DFT results

r2SCAN+rVV10 run on a-SiO2 terminated by OH at an areal density of 4.1 nm⁻², band of the rock of CH3 bonded to Si (mixed with the antisymmetric Si-C stretch of CH3 bonded to Si; the 3rd highest in wavenumber of 3 such; one mode per cell) at the reacting site after the step O-H* + SiMe3(NMe2) → O-SiMe2(NMe2)* + CH4, lateral cell size 1.5 nm² (remark: not checked against measurements; one small patch, and a learned potential made the glass; noisy force constants; the product may have lower forms) finished: IR intensity per cell with the field normal to the surface = 0.2 km/mol
r2SCAN+rVV10 run on otherwise H-passivated Si(001)-(2×1) surface, band of the wag of BH2 bonded to two Si (one mode per cell) at the reacting site after the step B2H6(g) → BH3* + BH3(g) (at the two atoms of one dimer (bare Si and bare Si)), lateral cell size 2.4 nm² (remark: not checked against measurements; this method's intensities are noisy on Si and Ge, and weak ones by twofold or more; the product may have lower forms) finished: IR intensity per cell with the field normal to the surface = 2.8 km/mol